Crystal	Symmetry	System	Functional	Remark	Formation energy E<sub>f</sub> [eV]
UBiTe	No. 129	neutral Te monovacancy, 24-site supercell, all Δμ = 0 relative to the elemental phases	PBEsol+D3(BJ)-ATM	doubtful: it includes the strain energy of another functional's geometry	4.4
HfAgZn	No. 107	neutral H interstitial, 27-site supercell, all Δμ = 0 relative to the elemental phases	r2SCAN	doubtful: it includes the strain energy of another functional's geometry	-0.2